Computed values

AuC$_2$SiTi$_4$ in P-6m2, #187 by PET-MAD-S 1.6 (machine-learned potential) → elastic constant C44 88.91 GPa, Poisson's ratio (Hill average) 0.268, longitudinal speed of sound in a polycrystal 6.185 km/s, transverse speed of sound in a polycrystal 3.483 km/s, elastic Debye temperature 486.6 K
Cu$_3$Ti$_4$W in P4/mmm, #123 by MACE-MPA-0 (machine-learned potential) → elastic constant C44 66.65 GPa, Poisson's ratio (Hill average) 0.336, longitudinal speed of sound in a polycrystal 4.864 km/s, transverse speed of sound in a polycrystal 2.416 km/s, elastic Debye temperature 327.4 K
AlGa$_2$N$_3$ in P-3m1, #164 by PET-MAD-S 1.6 (machine-learned potential) → elastic constant C44 137.7 GPa, Poisson's ratio (Hill average) 0.234, longitudinal speed of sound in a polycrystal 8.605 km/s, transverse speed of sound in a polycrystal 5.074 km/s, elastic Debye temperature 805.5 K
Mo$_3$SSe$_5$ in P3m1, #156 by rVV10 → elastic constant C44 11.67 GPa, Poisson's ratio (Hill average) 0.259